Calculated properties

Compound, Space group, Functional, Result
Ca1 Hf1 N2, P4/nmm, DFT-HSE06, calculated least direct gap 2.85 eV
Al1 Cu3 In2 Te6, I-42d, r2SCAN+rVV10, energy of formation -0.4 eV per atom